Relaxed structures from a DFT study of the aqueous cleavage of the In-As bond of In(OH)2(H2O)-AsH2 (a cluster model of InAs) by HF; 4 further explicit waters

They can include metastable forms and fragments. Learned potentials proposed many of the starting structures.

The reactants' complex (1 As, 1 F, 15 H, 1 In and 7 O atoms, singlet), relaxed in B3LYP-D4 in a continuum of water:
25
pbc="F F F"
O 1.928 -0.281 1.408
In -0.096 -0.749 1.511
O -0.537 -1.173 -0.612
O 0.27 2.274 -0.928
As -1.486 -2.107 3.209
F -1.686 0.721 -1.798
O -0.714 1.371 1.371
O 1.641 -1.565 -2.154
O 2.557 0.681 -0.944
O -3.145 1.29 0.265
H 2.467 -1.035 1.693
H 0.27 -1.384 -1.158
H -0.255 1.794 0.581
H 1.109 1.77 -1.034
H -2.478 -2.502 2.116
H -0.629 -3.35 2.976
H 2.187 -2.325 -1.899
H -1.015 -0.415 -1.1
H -0.426 1.729 -1.38
H -1.68 1.401 1.111
H 2.123 -0.771 -1.811
H 3.453 1.049 -0.96
H 2.406 0.326 -0.012
H -2.676 1.106 -0.599
H -3.588 2.143 0.146

The products' complex (1 As, 1 F, 15 H, 1 In and 7 O atoms, singlet), relaxed in B3LYP-D4 in a continuum of water:
25
pbc="F F F"
O 1.97 1.785 -0.276
In 0.536 0.31 -0.119
O 0.252 -1.164 1.298
O -0.892 1.75 0.978
As -3.291 -0.9 1.418
F -0.765 0.316 -1.732
O 4.164 0.393 -0.847
O 1.388 -3.27 0.141
O -2.6 2.12 -1.056
O 1.908 -1.047 -1.321
H 1.869 2.444 0.428
H -0.697 -1.203 1.516
H -1.35 1.286 1.7
H -1.609 2.021 0.338
H -4.011 0.403 1.741
H -3.706 -0.877 -0.047
H 1.892 -1.945 -0.895
H 3.46 1.056 -0.597
H 4.601 0.761 -1.63
H 2.094 -3.612 0.709
H 0.914 -2.579 0.689
H -2.486 2.949 -1.546
H -2.007 1.468 -1.502
H -4.466 -1.771 1.844
H 2.832 -0.695 -1.232

An intermediate (1 As, 1 F, 15 H, 1 In and 7 O atoms, singlet), relaxed in B3LYP-D4 in a continuum of water:
25
pbc="F F F"
O 0.307 2.653 2.731
In 0.442 -1.233 1.054
O -1.37 -0.079 0.569
O 1.528 -0.618 -0.636
As 0.09 -3.648 1.898
F 1.148 0.177 2.427
O 1.405 1.945 -1.366
O -2.333 -1.054 -1.716
O 0.133 -1.363 -2.8
O -0.785 2.469 0.203
H 1.084 3.226 2.811
H -1.182 0.9 0.409
H 0.698 -1.082 -2.024
H 2.412 -1.016 -0.643
H -0.775 -3.961 0.678
H -1.117 -3.208 2.724
H 0.667 1.733 2.661
H 1.521 0.995 -1.079
H 2.204 2.402 -1.062
H -2.726 -1.933 -1.608
H -1.789 -0.433 -0.269
H -1.467 -1.208 -2.18
H 0.305 -0.707 -3.492
H -0.409 2.668 1.094
H 0.007 2.378 -0.383

An intermediate (1 As, 1 F, 15 H, 1 In and 7 O atoms, singlet), relaxed in B3LYP-D4 in a continuum of water:
25
pbc="F F F"
O 0.583 -0.67 1.472
In 1.435 0.627 0.063
O 2.046 -1.309 -1.144
O -2.445 0.056 -0.703
As 3.744 1.792 -0.094
F -0.013 0.786 -1.45
O 0.01 -2.993 -1.586
O 0.253 2.347 1.191
O -1.367 -2.154 0.582
O -2.35 1.759 1.401
H 0.296 -0.162 2.246
H 2.726 -1.825 -0.682
H -0.493 -2.737 -2.375
H -2.245 -0.79 -0.243
H 3.689 1.782 -1.621
H 3.114 3.181 -0.013
H -0.731 2.185 1.262
H 1.298 -1.948 -1.324
H -1.564 0.332 -1.058
H -0.577 -2.769 -0.818
H 0.353 3.201 0.741
H -0.626 -1.599 0.995
H -1.694 -2.745 1.276
H -2.485 1.153 0.623
H -2.956 2.502 1.258

An intermediate (1 As, 1 F, 15 H, 1 In and 7 O atoms, singlet), relaxed in B3LYP-D4 in a continuum of water:
25
pbc="F F F"
O -1.862 1.66 -0.64
In -0.922 -0.156 -0.104
O 0.279 -1.842 0.456
O 0.077 -0.245 -2.185
As 1.205 1.386 0.877
F -2.518 -1.352 -0.715
O -0.245 2.423 -2.602
O 2.343 -1.395 -1.182
O 0.083 -1.672 3.096
O -1.785 -0.048 2.054
H -2.757 1.474 -0.963
H -0.169 -2.659 0.188
H 0.999 -0.573 -2.037
H 0.132 0.69 -2.507
H 2.169 0.741 1.838
H 2.192 1.947 -0.114
H -2.67 -0.442 2.122
H -0.745 2.667 -3.395
H -0.934 2.246 -1.892
H 1.652 -1.675 -0.515
H 2.647 -2.213 -1.602
H 0.279 -1.808 2.12
H 0.839 -1.176 3.444
H 0.897 2.643 1.649
H -1.186 -0.62 2.611

An intermediate (1 As, 1 F, 15 H, 1 In and 7 O atoms, singlet), relaxed in B3LYP-D4 in a continuum of water:
25
pbc="F F F"
O -1.574 1.366 -1.348
In -0.065 0.655 -0.08
O -0.448 -1.434 -0.031
O 1.333 0.341 -1.931
As 1.577 1.677 1.638
F -1.938 0.783 1.691
O -0.437 1.361 -3.734
O 1.304 -2.384 -1.79
O 0.126 -2.296 2.399
O -0.858 -0.171 3.601
H -1.941 2.197 -1.01
H -1.374 -1.62 -0.248
H 0.826 0.675 -2.715
H 1.422 -0.638 -2.054
H 2.223 2.577 0.586
H 0.579 2.757 2.049
H -1.48 0.39 2.545
H -0.221 2.26 -4.023
H -0.958 1.47 -2.882
H 0.582 -2.155 -1.134
H 0.857 -2.842 -2.517
H -0.075 -2.011 1.454
H 1.091 -2.372 2.446
H -0.128 0.413 3.866
H -0.421 -0.997 3.223

The products' complex (1 As, 1 F, 15 H, 1 In and 7 O atoms, singlet), relaxed in B3LYP-D4 in a continuum of water:
25
pbc="F F F"
O 1.106 -2.334 0.248
In 0.052 -0.521 0.349
O -0.65 1.411 0.766
O 1.474 0.342 -1.221
As -0.882 2.096 -3.031
F -1.45 -1.041 -1.002
O -1.187 -1.333 2.12
O 2.504 -2.022 -1.971
O 1.723 0.042 1.896
O -2.136 1.042 2.899
H 2.028 -2.275 -1.122
H -1.057 1.782 -0.031
H 0.968 0.831 -1.904
H 1.931 -0.417 -1.677
H -1.962 2.539 -2.053
H -0.937 3.385 -3.839
H -1.652 1.317 2.059
H -1.618 -0.55 2.567
H -0.646 -1.771 2.797
H 0.477 -3.069 0.194
H 3.449 -2.131 -1.783
H 1.495 0.819 2.433
H 1.911 -0.667 2.533
H -3.079 1.165 2.71
H -1.861 1.361 -3.936

The reactants' complex (1 As, 1 F, 15 H, 1 In and 7 O atoms, singlet), relaxed in B3LYP-D4 in a continuum of water:
25
pbc="F F F"
O 0.914 1.152 1.036
In -0.575 -0.279 1.359
O -0.919 -1.095 -0.687
O 1.19 -1.897 1.275
As -1.87 -1.349 3.323
F -2.33 0.74 -1.787
O -2.149 1.35 0.667
O 1.245 -0.802 -2.25
O 2.836 -0.216 -0.069
O -0.086 1.547 -2.868
H 0.541 1.91 0.561
H -1.526 -0.464 -1.183
H -2.317 1.2 -0.318
H 1.965 -1.456 0.844
H -0.609 -1.423 4.182
H -2.253 0.02 3.88
H -0.078 -1.095 -1.229
H 1.942 -0.572 -1.595
H 1.484 -2.133 2.169
H -3.002 1.214 1.109
H 0.883 0.063 -2.558
H 3.733 0.096 0.117
H 2.194 0.451 0.334
H -0.978 1.288 -2.508
H -0.235 1.751 -3.803
